DFT results

Q: What does HSE06 on r2SCAN geometries give for the 36 Ga atoms in amorphous Ga-Zn-O with Ga:Zn = 1:1 (defect-free, quenched sample 3) (remark: such values missed their lab check; a learned potential made the glass)?
A: The site-averaged absolute value of C_Q for ⁷¹Ga (all Ga sites) is 17.2 MHz, the magnitude of the ⁷¹Ga quadrupole coupling constant C_Q averaged over the 28 atoms with 4 O nearest neighbors is 16.3 MHz and the magnitude of the ⁷¹Ga quadrupole coupling constant C_Q averaged over the 8 atoms with 5 O nearest neighbors is 20.3 MHz.

Q: What does HSE06 on r2SCAN geometries give for the 14 Ga atoms in amorphous phase of In-Ga-Zn-O with 2:1:2 cation stoichiometry (defect-free, quenched sample 7) (remark: such values missed their lab check; a learned potential made the glass)?
A: The site-averaged absolute value of C_Q for ⁷¹Ga (all Ga sites) is 16.8 MHz, the magnitude of the ⁷¹Ga quadrupole coupling constant C_Q averaged over the 7 atoms with 4 O nearest neighbors is 16.2 MHz and the magnitude of the ⁷¹Ga quadrupole coupling constant C_Q averaged over the 7 atoms with 5 O nearest neighbors is 17.3 MHz.

Task: estimate the HSE06 on r2SCAN geometries result for the 72 Ga atoms in amorphous-phase Ga₂O₃ (defect-free, quenched sample 7) (remark: such values missed their lab check; a learned potential made the glass).
Answer: site-averaged absolute value of C_Q for ⁷¹Ga (all Ga sites) 17.2 MHz, magnitude of the ⁷¹Ga quadrupole coupling constant C_Q averaged over the 37 atoms with 4 O nearest neighbors 17.2 MHz, magnitude of the ⁷¹Ga quadrupole coupling constant C_Q averaged over the 29 atoms with 5 O nearest neighbors 17.3 MHz and magnitude of the ⁷¹Ga quadrupole coupling constant C_Q averaged over the 6 atoms with 6 O nearest neighbors 16.1 MHz